Formula	Symmetry	System	Functional	Remark	Result
Y$_8$AuGe$_5$	I$\bar{4}$, no. 82	point defect $\mathrm{Ga_{Ge}}$ (site 1 of 2), 1/10 substitution	HSE	-	DOS near E$_F$ (about ±0.4 eV) 0.423 states/eV per atom
Sc2CoSi2	P4/mbm	(100) surface, 15.2 Å film	HSE	-	workfunction 3.50 eV
ScZr$_4$Se$_8$	R$\bar{3}$m, no. 166	-	DFT-LDA	-	DOS near E$_F$ (about ±0.4 eV) 0.433 states/eV per atom
In$_4$NPAs$_2$	Pm, no. 6	point defect $\mathrm{Zn_{In}}$ (site 1 of 4), 1/16 substitution	DFT-LDA	doubtful: it includes the strain energy of another functional's geometry	ΔE$_{sub}$ 0.21 eV